DFT results

| Crystal | Symmetry | Functional | Excess enthalpy over a mechanical mixture of P6̄2m Ca₃Cu₃As₂Sb and P6̄2m Ca₃Cu₃P₂Sb [meV atom⁻¹] |
|---|---|---|---|
| hexagonal As₃Ca₆Cu₆PSb₂ | P6̄ | DFT-r2SCAN | 0.198 |
| hexagonal AsCa₃Cu₃PSb | P6̄2c | DFT-PBEsol | 1.088 |